DFT results

When CH3COOH on the clean Rh(111) surface (non-dissociative adsorption, θ = 1.01 nm⁻²) is calculated with r2SCAN+rVV10, the d_min(O_ads-Rh_surf) is 2.12 Å, the largest Δd(C-O) on adsorption is -0.047 Å, the largest Δd(O-H) on adsorption is 0.039 Å and the largest C-C bond length change, adsorbed minus free molecule is -0.006 Å.